DFT results

With r²SCAN, we obtain for Ba2MoWO8 (I-4) (remark: doubtful) a hole mass (harmonic mean over directions) of 3.144 m_e.